First-principles data

Crystal & Symmetry & Case & Theory & Remark & Result \\
\hline
gas-phase reaction Hf(N(CH3)2)4 + Si(NH2)4 → Hf(NHSi(NH2)3)(N(CH3)2)3 + HN(CH3)2 & - & second reactant: a molecular model of an amino group; surface modeled: silicon nitride & transition-state theory with Eckart tunneling on PW6B95-D3(BJ)//ωB97X-D3(BJ) & not checked against measurements; another of the model's groups binds in the highest saddle, which may lie too low; overstated, as the saddle lies below the reactants & log10(k$_{∞}$/cm³ molecule⁻¹ s⁻¹) at 100 °C -13.3; log10(k$_{∞}$/cm³ molecule⁻¹ s⁻¹) at 200 °C -14.0; log10(k$_{∞}$/cm³ molecule⁻¹ s⁻¹) at 300 °C -14.4; log10(k$_{∞}$/cm³ molecule⁻¹ s⁻¹) at 400 °C -14.6 \\
CsCl-type nickel monoaluminide & - & Pd-on-Al substitution (Pd$_\text{Al}$) & GGA-PBEsol & not checked against measurements & isotropic elastic dipole (positive for lattice expansion) 2.1 eV \\
elemental rhodium & Fm$\bar{3}$m & random distribution of Al on the Rh sublattice, c = 5.8/100 per lattice site & r2SCAN on PBEsol geometries & - & N(E$_{F}$) 1.1 states/(eV atom) \\
clean Cu(100) single-crystal surface & - & ordered monolayer of the alkyne C14H26 (R-C≡CH → RCC* + ½ H2, R = dodecyl), 3.94 molecules/nm², 1 per cell & optB88-vdW on rev-vdW-DF2 geometries & not checked against measurements; noisy by about 0.05 eV & work function of the surface without the monolayer 4.87 eV \\